Simulation summary

Task: estimate the r²SCAN result for an O atom (bonded to 2 Ga and 1 Zn; 3.70 Å from the defect) at interstitial H (charge -1; as a hydroxyl; nearest metals Ga at 2.5 Å, In at 2.6 Å, Zn at 2.8 Å, In at 3.0 Å and In at 3.1 Å) in amorphous InGaZnO4 of low density (5.24 g/cm³) (remark: not checked against measurements; a learned potential made the glass; metals trap two of the electrons, and in HSE06 such forms are almost never as stable as charge +1; without the cell's charged background, about 0.2 eV higher per unit of positive charge; with the core hole its sign may differ).
Answer: O 1s BE shift (initial state only) vs. mean O BE of the defect-free film -0.33 eV and defect-induced initial-state shift in the O 1s binding energy of the same atom 0.22 eV